First-principles data

At the PET-OMAD-S (machine-learned potential) level, Sn₃ZrTe₈ (R3̄m, No. 166) shows a C44 of 10.84 GPa.

According to DFT (PBEsol), barium nickel fluoride (Cmc2₁, No. 36) has a largest local magnetic moment (spin contribution) of 1.683 Bohr magnetons. Experiment gives it an ordered moment of 2 μB (for Ni, approximate; moments along b axis).

At the DFT (PBEsol) level, Mo₂O₃S₃ (C2/m, No. 12) (P = 7.5 GPa) shows a density of states N(E) averaged over approximately EF ± 0.2 eV of 0.315 states/eV per atom.

According to DFT (PBEsol), In3Ga2AlSb6 (C2) has a formation energy of -0.09 eV/atom.